| Crystal | Space group | Theory | Remark | Result |
|---|---|---|---|---|
| Li3Ag2AuAt6 | P31m | r²SCAN+rVV10 | doubtful: it includes the strain energy of another functional's geometry | excess enthalpy over a mechanical mixture of P3m1 LiAgAt2 and P3m1 LiAuAt2 2.336 meV/atom |
| As2BaZr | P6_3/mmc | r²SCAN+SOC | - | DOS near EF (about ±0.2 eV) 0.154 states/eV per atom |
| GaPt7 | Fm-3m | DFT-r2SCAN | - | resistivity ρ at 300 K 25.7 μΩ-cm |
| CdHfZn | I4mm | DFT-r2SCAN | - | DOS near EF (about ±0.2 eV) 0.510 states/eV per atom; average Fermi velocity 5.649 10⁵ m/s; directionally averaged bare plasma frequency 5.079 eV; Drude ħω_p (ab-plane component) 5.647 eV; c-axis Drude plasma frequency 3.688 eV; bulk resistivity × MFP, directional mean 12.02 10⁻¹⁶ Ω m² |